DFT results

As1 F3 Mn2 Sr1 [I$\bar{4}$m2, #119] by r2SCAN => ρ 4.73 g/cm^3, cohesive energy 4.45 eV per atom
BaBiO2I [Cmcm], start: r²SCAN by GW (G0W0 from r2SCAN) => computed band gap 4.46 eV